According to r²SCAN, sodium replacing scandium in Al1 Sc1 in Pm-3m, no. 221 has a Bader charge on Na of 0.75 e, a Na site moment, m(Na) of 0 μB, an Ω$_{rel}$ of 3.2 Å³, a closest Na-Al contact of 2.95 Å and a closest Na-Sc contact of 3.33 Å.

At the r²SCAN level, vacancy-mediated migration of sodium in tantalum monocarbide in #225 (substituting for Ta, as a complex with a vacant Ta site) shows a Bader charge of Na in the lowest-energy configuration of 0.80 e, a magnetic moment of the sodium atom in the minimum-energy configuration of 0 μB, a defect relaxation volume in the ground state of -0.7 Å³ and a shortest Na–C interatomic distance in the most stable configuration of 2.30 Å.

At the r²SCAN level, sodium at the titanium position (NaTi) in Al1 C1 Ti2 in #194 (remark: a structure wasn't relaxed in its final electronic state) shows a Bader charge on Na of 0.76 e, a Na site moment, m(Na) of 0 μB, an Ω$_{rel}$ of 8.2 Å³, a closest Na-C contact of 2.41 Å, a closest Na-Al contact of 2.88 Å and a closest Na-Ti contact of 3.09 Å.

According to r²SCAN, vacancy-mediated migration of sodium in tantalum mononitride in #189 (substituting for Ta, as a complex with a vacant Ta site) has a Bader charge on Na at the saddle point of 0.83 e, a μ(Na) at the transition state of 0 μB, a relaxation volume ΔV$_{rel}$ at the transition state of 2.9 Å³ and a minimum Na-N distance at the transition state of 2.20 Å.

According to r²SCAN, amorphous Ni$_{55}$W$_{45}$ with one Ni atom replaced by Na (mean of the per-site values) (remark: a learned potential made the glass) has a Bader charge on the Na atom of 0.71 e, a Na Bader volume of 6.1 Å³, a m_Na of 0 μB and a d$_{min}$(Na–X), X = any neighbouring atom of 2.40 Å.

At the r²SCAN level, an extra Na atom in amorphous Pd80Si20 (relaxed from the largest voids, mean over sites) (remark: a learned potential made the glass) shows a Bader charge of Na at rest of 0.77 e, a Na Bader volume at the local minimum of 7.1 Å³, a Na magnetic moment at the energy minimum of 0 μB and a nearest-neighbor distance of Na in the relaxed structure of 2.58 Å.

According to r²SCAN, sodium at the titanium position (NaTi) in N2 Ta1 Ti1 in #141 (alloy with an ordered atomic arrangement) has a Bader charge on Na of 0.82 e, a Na site moment, m(Na) of 0 μB, an Ω$_{rel}$ of 1.9 Å³ and a closest Na-N contact of 2.23 Å.

At the r²SCAN level, sodium at the hafnium position (NaHf) in hafnium monocarbide in #225 shows a Bader charge on Na of 0.80 e, a Na site moment, m(Na) of 0 μB, an Ω$_{rel}$ of 2.9 Å³ and a closest Na-C contact of 2.43 Å.